{"compound": "clean α-Al₂O₃(0001) surface", "system": "surface Al atom (bonded to 3 O, and to 2 Cl of the adsorbate; 0.5 Å above the adsorbate-free surface's top heavy atom) beside reacted Si2Cl6 (split into Cl5Si2 (on Al and O) and Cl (on Al)), surface coverage 0.73 nm⁻²", "method": "r2SCAN ΔSCF on r2SCAN+rVV10 geometries", "remark": "its lab check passed, but had no case like this; other products may be lower", "core-level Al 2p3/2 binding-energy shift (relative to the substrate's own line) [eV]": 0.61, "initial-state part of the Al 2p3/2 shift (relative to the substrate's own line) [eV]": 0.53, "final-state (screening) part of the Al 2p3/2 shift (relative to the substrate's own line) [eV]": 0.08}